With rev-vdW-DF2, we obtain for the (11-20) surface of Cd2ZnTe3 (P3m1) (6.9 Å film) an ionization energy of 5.45 eV. Calculations on a 2D form of 1T-PtS2 (1L nanosheet) with PBE yield an ionization energy of 6.28 eV. Calculations on a sheet of tetragonal BiOBr (P4/nmm) (3 layers) with PBEsol+D3 yield an ionization energy of 6.97 eV. In experiments on BiOBr (P4/nmm), the ionisation energy is 5.94 eV (as-prepared powder, UPS). Calculations on a CdHg2SeTe2(11-20) slab (P3m1) (9.2 Å thick) with r²SCAN yield an ionization energy of 5.37 eV. With PBEsol, we obtain for a (10-10) film of GaAl5N6 (about 9 Å thick ({11-20} on the underlying hexagonal axes), with Sc for the outermost Al) an ionization energy of 3.86 eV. Calculations on a ferroelectric orthorhombic HfO2(100) slab (10.4 Å thick) with PBEsol yield an ionization energy of 7.21 eV. With PBE+D3, we obtain for a 2D form of In2SeS (P3m1) (2-layer slab) (remark: doubtful) an ionization energy of 5.98 eV. With PBEsol, we obtain for the (11-20) surface of MgCdS2 (P3m1) (10.2 Å film) an ionization energy of 6.25 eV. With RPBE+D3, we obtain for the (101) surface of KInTe2 (I4/mcm) (8.5 Å film) an ionization energy of 4.69 eV. With PBEsol, we obtain for the (110) surface of zinc-blende GaAs (F-43m) (12.1 Å film) an ionization energy of 4.94 eV. Experiment gives it an ionisation energy of 5.4 eV (single crystal, (110) face, cleaved surface, photoelectric yield spectra). With PBEsol, we obtain for a SrSnMoO6(11-20) slab (P312) (10.7 Å thick) an ionization energy of 6.94 eV. With PBEsol, we obtain for the (110) surface of rock-salt NaBr (Fm-3m) (4.2 Å film) an ionization energy of 6.20 eV. With RPBE, we obtain for an In4AlAs5(11-20) slab (R3m) (8.6 Å thick) an ionization energy of 4.83 eV. With PBEsol, we obtain for a KMgBi(100) slab (P4/nmm) (4.9 Å thick) an ionization energy of 3.07 eV. Calculations on a Pb3SSeTe(11-20) slab (P3m1) (4.3 Å thick) with PW91 yield an ionization energy of 4.82 eV. With optB88-vdW, we obtain for a Sc3AlN4(11-20) slab (R-3m) (7.7 Å thick) an ionization energy of 3.68 eV.